At the r2SCAN meta-GGA level, V₆CN₂ (P3̄1m) (on the lattice of Ta6CN2) shows a mean nearest-neighbour (NN) spacing of 2.128 Å and an average distance from the V site to its 3 nearest neighbors of 2.144 Å. According to HSE06 hybrid DFT, As₂STeSe (P2/m) (on the lattice of Sb2STeSe) has a calculated VBM–CBM gap of 0.4 eV. According to r2SCAN meta-GGA, Hf3ZrGe4Sb4 (I4mm) has a formation energy from the elements of -0.6 eV atom⁻¹. According to DFT (PBEsol), HgSnS₂ (R3m) (remark: without LO-TO splitting) has a highest phonon wavenumber at q = 0 (without LO–TO splitting) of 294 cm^-1. At the r2SCAN meta-GGA level, Li₆As₂O₆SeS (R3) shows a density of 2.846 g/cc, a mean nearest-neighbour (NN) spacing of 1.789 Å, a lattice parameter a of 8.123 Å, a c lattice constant of 12.21 Å and a Li-site bond distance averaged over the first neighbor shell of 2.121 Å. According to HSE06 hybrid DFT, Ru₂PbO₆ (P3̄1m) (on the lattice of PbMn2O6) has a DOS within ~0.2 eV of EF of 0.160 states/eV per atom. At the PET-OMAD-S (machine-learned potential) level, Rh₅Nb (Cmmm) (+2.4% biaxial strain in the (001) plane) shows an energy relative to the unstrained structure of 19.92 meV atom⁻¹ and an average in-plane stress (tensile positive) of 8.950 GPa. According to r2SCAN meta-GGA, KC (Immm) has a calculated VBM–CBM gap of 3.5 eV.